r²SCAN predicts that the fcc-Cu(111)/melt-quenched-Ta₃SiN₂/fcc-Cu(111) stack with a barrier of about 10 Å (lowest-energy structure out of 3 small models, stacking bottom to top, close-packed rows parallel, leads twin-related to each other) (remark: a learned potential made the glass) has an average net charge of the interlayer's nitrogen atoms from Bader partitioning of -1.71 e, an average net charge of the interlayer's tantalum atoms from Bader partitioning of 1.42 e and an average net charge of the interlayer's silicon atoms from Bader partitioning of -0.49 e. ωB97M-V/SMD//B3LYP-D4 with 12 explicit outer waters predicts that the aqueous equilibrium [Cu(H2O)6]²⁺ + P2O7⁴⁻ ⇌ [Cu(P2O7)(H2O)3]²⁻ + 3 H2O (ligand, in any protonation state: pyrophosphate) (remark: this method missed its lab check; the method's mean absolute error on like measurements is 1.8 log units) has a decadic logarithm of the complexation constant at 25 °C of 14.8 and a standard molar Gibbs energy of reaction at 25 °C of -84.4 kJ mol⁻¹. HSE predicts that the N-H pair (N_O–Hᵢ) in sinoite (Si₂N₂O) (charge -1, spin 1/2, about Cs symmetry, nucleus: N with 3 Si at 1.71 to 1.76 Å, 1.76 Å from the atom with the most spin, mean of 2 alike) (remark: this charge is never the stable one) has a p-orbital spin population in the atom's PAW sphere of 0.010 electrons. B3LYP-D4/C-PCM with no outer waters gives [NbO₂(OH)₃]2− in water (distorted trigonal bipyramidal, singlet) a highest harmonic frequency of 3815 cm-1. r²SCAN gives polar orthorhombic (Pca21) ZrO2 with Ce on 18.8% of the cation sites (stress-free, one quasi-random Zr26Ce6O64 cell) (remark: not checked against measurements) a Hill-averaged bulk modulus of 201 GPa and a Hill average of the shear modulus, μH of 90 GPa. HSE06 on r2SCAN geometries gives an O atom (bonded to 3 Ga; 2.66 Å from the defect) at an O vacancy holding one H (charge +1; as H on metal; the missing O was bonded to 3 Ga; nearest metals Ga at 1.8 Å, Ga at 2.0 Å, Ga at 2.9 Å, Ga at 3.0 Å and Ga at 3.4 Å) in amorphous Ga₂O₃ (a-Ga₂O₃) (remark: such values missed their lab check; a learned potential made the glass) a ¹⁷O quadrupole coupling constant (C_Q) of 6.92 MHz. PBEsol ΔSCF on r2SCAN+rVV10 geometries gives a C atom (bonded to H and 2 C, and to Hf of the surface) of intact adsorbed acetylacetone (enol) on bare monoclinic HfO2(-111) (coverage 0.76 per nm²) (remark: its lab check passed, but had no case like this; at best metastable, as a reacted form is lower) a C 1s core ionization energy (relative to the vacuum level of the surface with no adsorbate, calibrated using one experimental peak) of 289.48 eV. transition-state theory on CCSD(T)//PBE0-D3(BJ) predicts that the gas-phase reaction ZnHBr → Zn + HBr (remark: not checked against measurements) has a log10 k_uni (s⁻¹) in the high-pressure limit at 200 °C of -15.9, a log10 k_uni (s⁻¹) in the high-pressure limit at 300 °C of -10.6 and a log10 k_uni (s⁻¹) in the high-pressure limit at 400 °C of -6.9.